Computed values

formula & symmetry & functional & result \\
\hline
Rb$_2$Sr$_2$W$_3$O$_{12}$ & C2, No. 5 & r2SCAN meta-GGA & static dielectric constant 6.6 \\
LiMgGa$_2$ & P4/mmm, No. 123 & DFT (PBEsol) & resistivity at 300 K of a square wire 8 nm wide 16.7 μΩ cm \\
KAuSnS$_4$ & P$\bar{1}$, No. 2 & r2SCAN+rVV10 with independent particles and HSE06's gap, at long wavelengths & long-wave birefringence by independent particles 0.671; long-wave refractive index by independent particles 2.26 \\
K$_2$Pd$_3$Te$_4$ & Fddd, No. 70 & r2SCAN meta-GGA & formation energy -0.71 eV per atom \\